First-principles data

## RbLiHgTe2 in I-4m2
HSE06 hybrid DFT results
theoretical band gap: 1.4 eV

## CaCuZn2Se4 in I-42m, +2.4% uniaxial strain along [110]
vdW-DF-C09 results
theoretical band gap: 0.0 eV

## orthorhombic TiTa2CoAl8 in #25
TASK results
theoretical band gap: 0.0 eV

## hexagonal VNbSe2Te2 in #187
DFT (PBEsol) results
theoretical band gap: 0.0 eV

## C5H13Cl3N2Cd in P21
optB88-vdW results
theoretical band gap: 4.4 eV

## WAs2 in Cmc21
HSE06 hybrid DFT results
theoretical band gap: 0.0 eV

## InAl2As3 in Cc
SCAN0 results
theoretical band gap: 2.9 eV

## hexagonal TiWAlC in #187, +1% uniaxial strain along [1-100], other dimensions held
r2SCAN meta-GGA results
theoretical band gap: 0.0 eV

## tetragonal Ni2CoAl3 in #123, on the lattice of Pt2CoAl3
PBEsol+SOC results
theoretical band gap: 0.0 eV

## orthorhombic CoGe2 in #64, +2% uniaxial strain along [100]
DFT (PBEsol) results
theoretical band gap: 0.0 eV
experimental value: unstrained CoGe2 (phase not stated): band gap = 0 eV (metallic, no gap)

## orthorhombic YWN3 in #26
HSE06 hybrid DFT results
theoretical band gap: 2.5 eV

## PbGe4O9 in C2, +3.6% uniaxial strain along [100], other dimensions held
HSE06 hybrid DFT results
theoretical band gap: 5.2 eV